AsCr₂GaO₈ (Imm2, no. 44) by r2SCAN => formation energy -1.88 eV per atom